DFT results

Within DFT (r2SCAN), ZrNiGe (Pnma) is found to have a volume of 15.5 Å³/atom.

O12ScY7 (C2/c, monoclinic) was studied in DFT (r2SCAN), where its shear modulus equals 67 GPa and its Young's modulus equals 176 GPa.

Within B3LYP, S32Si15Zr (I-4, tetragonal) is found to have a volume of 24.6 Å³/atom.

Al3B2Ru4(100) (P4/mmm, tetragonal) was studied in RPBE (remark: on (100), O next to Al and Ru, H to Ru), where its energy of H2O's fragments side by side in RPBE equals -0.91 eV.